Task: estimate the PBEsol on HSE06 geometries result for Pt on Zr's site in monoclinic ZrO2 in P21/c (charge +1, spin 1/2, about C1 symmetry, nucleus: Zr with 7 O at 2.03 to 2.38 Å, 2.38 Å from the atom with the most spin) (remark: hardly checked against measurements for such a metal; the isotropic part lacks core polarization).
Answer: ⁹¹Zr dipolar hyperfine term T (A∥ = a<sub>iso</sub> + 2T) 0.20 MHz